SiMe2(NMe2)2 adsorbed on amorphous HfO2 with 6.7 F per nm², coverage 0.84 per nm², intact by r2SCAN+rVV10 (remark: one small patch, and a learned potential made the glass; the surface is metastable, as it has a lower form) => shortest N(adsorbate)-Hf(surface) bond length 2.51 Å, largest Si-N bond length change, adsorbed minus free molecule 0.088 Å, largest C-N bond length change, adsorbed minus free molecule 0.052 Å, largest C-H bond length change, adsorbed minus free molecule -0.016 Å